{"formula": "hexagonal ReTiS4", "sg": "#187", "case": "P = 6 GPa", "xc": "optB88-vdW", "near-Fermi-level density of states (DOS, window half-width ≈ 0.2 eV) [states/eV per atom]": 0.873}
{"formula": "CsCl-type CoFe", "xc": "SCAN", "near-Fermi-level density of states (DOS, window half-width ≈ 0.2 eV) [states/eV per atom]": 0.387, "average Fermi velocity [10⁵ m/s]": 6.143, "spin polarization P close to the Fermi level [%]": -32.40, "highest spin magnetic moment among all atomic sites [μ_B]": 2.960, "measured": "ordered moment = 3 μB (B2, for Fe, ordered alloy, approximate value, polarised neutron diffraction)"}
{"formula": "rhombohedral Si5C4Ge", "sg": "#160", "xc": "PBE+rVV10L", "remark": "doubtful", "near-Fermi-level density of states (DOS, window half-width ≈ 0.2 eV) [states/eV per atom]": 0.123}
{"formula": "hexagonal InSc2PAs2", "sg": "#187", "xc": "PBEsol", "near-Fermi-level density of states (DOS, window half-width ≈ 0.2 eV) [states/eV per atom]": 0.262}
{"formula": "rock salt nickel oxide", "case": "+2.4% biaxial strain in (001), no Poisson relaxation", "xc": "LDA (VWN)", "remark": "not the ground state; doubtful", "near-Fermi-level density of states (DOS, window half-width ≈ 0.2 eV) [states/eV per atom]": 1.115, "average Fermi velocity [10⁵ m/s]": 3.434, "highest spin magnetic moment among all atomic sites [μ_B]": 0.627, "measured": "unstrained NiO (Fm-3m): ordered moment = 1.8 μB (for Ni, neutron diffraction)"}
{"formula": "B2 RuTa", "sg": "#221", "xc": "r²SCAN", "near-Fermi-level density of states (DOS, window half-width ≈ 0.2 eV) [states/eV per atom]": 1.470, "average Fermi velocity [10⁵ m/s]": 3.475}
{"formula": "MoGaAs", "sg": "I4mm", "case": "+1.6% biaxial strain in the (110) plane, other dimensions held", "xc": "r²SCAN", "near-Fermi-level density of states (DOS, window half-width ≈ 0.2 eV) [states/eV per atom]": 0.176, "average Fermi velocity [10⁵ m/s]": 3.656}
{"formula": "tetragonal Pd2SrGe2", "sg": "#139", "case": "P = 8 GPa", "xc": "PBE", "near-Fermi-level density of states (DOS, window half-width ≈ 0.2 eV) [states/eV per atom]": 0.577}
{"formula": "orthorhombic Al3NAs2", "sg": "#44", "xc": "PBE+D3", "near-Fermi-level density of states (DOS, window half-width ≈ 0.2 eV) [states/eV per atom]": 0.030}
{"formula": "cubic BiCsO3", "sg": "#221", "case": "-1.6% uniaxial strain parallel to [001]", "xc": "LDA", "remark": "doubtful", "near-Fermi-level density of states (DOS, window half-width ≈ 0.2 eV) [states/eV per atom]": 0.661}
{"formula": "rhombohedral V2Zr3N5", "sg": "#166", "case": "P = 15 GPa", "xc": "PBEsol", "near-Fermi-level density of states (DOS, window half-width ≈ 0.2 eV) [states/eV per atom]": 0.466}
{"formula": "tetragonal Os2ThGe2", "sg": "#139", "xc": "r²SCAN", "near-Fermi-level density of states (DOS, window half-width ≈ 0.2 eV) [states/eV per atom]": 0.489, "Hill-averaged shear modulus GH [GPa]": 83.55, "VRH-averaged elastic modulus E [GPa]": 216.7, "C11 [GPa]": 277.4, "C12 [GPa]": 137.9, "C13 [GPa]": 123.4}
{"formula": "orthorhombic CrWO6", "sg": "#25", "case": "at the lattice parameters of WMoO6", "xc": "PBEsol", "remark": "doubtful", "near-Fermi-level density of states (DOS, window half-width ≈ 0.2 eV) [states/eV per atom]": 0.192}
{"formula": "Fe3CoB4", "sg": "Pm", "case": "+1.5% uniaxial strain along [010]", "xc": "PBE", "near-Fermi-level density of states (DOS, window half-width ≈ 0.2 eV) [states/eV per atom]": 0.713, "spin polarization P close to the Fermi level [%]": -72.91, "highest spin magnetic moment among all atomic sites [μ_B]": 1.270, "strain energy per atom [meV per atom]": 1.528, "uniaxial stress (+ tensile, − compressive) [GPa]": 4.059}
{"formula": "cubic CdCu", "sg": "#221", "xc": "PBEsol", "near-Fermi-level density of states (DOS, window half-width ≈ 0.2 eV) [states/eV per atom]": 0.255}
{"formula": "tetragonal Hf4CN2", "sg": "#139", "xc": "PBE", "near-Fermi-level density of states (DOS, window half-width ≈ 0.2 eV) [states/eV per atom]": 0.463}